Computed values

With PET-OMat-S (machine-learned potential), we obtain for a neutral vacant Se site (site 1 of 3) in β-Ga2Se3 [Cc, no. 9] (30-atom cell, Se-rich) an E_form of 2.33 eV.

In the lab, bulk Cs2O (R-3m) shows a band gap of 2.0 eV (approximate). Calculations on the anti-CdCl2-type Cs2O(11-20) surface (14.4 Å film) with HSE06@PBE yield a computed E_g of 2.07 eV.

With MACE-MPA-0 (machine-learned potential), we obtain for TiSnSe4 [Imma] an E_f of -0.70 eV per atom.

With optB88-vdW, we obtain for MnP-type PtSi an electronic density of states near the Fermi level (within about 0.2 eV) of 0.223 states/eV per atom.

Calculations on the orthorhombic W3Re(010) surface [Immm, no. 71] (8.9 Å film) with PBEsol yield a WF of 5.02 eV.

Calculations on a neutral vacant P site (next to 3 Al and 1 Ga) in trigonal ordered Ga0.5Al0.5P [P3m1, no. 156] (36-atom cell, from the pure elements) with PBE (remark: doubtful) yield an E_form of 3.91 eV.

Calculations on a neutral vacant Nb site in hexagonal TiNb2MoN4 [P-6m2, no. 187] (32-atom cell) with PBE (remark: doubtful) yield an electronic density of states near the Fermi level (within about 0.4 eV) of 0.396 states/eV per atom, a total spin moment per cell of 2.485 μB and a largest on-site spin moment of 0.478 μB.

With LDA, we obtain for a two-dimensional crystal of paraguanajuatite (Bi2Se3) (1 layer) an electron affinity of 5.37 eV.